DFT results

When Pb3ZrTi2O9 (Cmm2) is calculated with DFT (PBEsol), the direction-averaged hole mass mh (harmonic mean) is 0.509 m_0.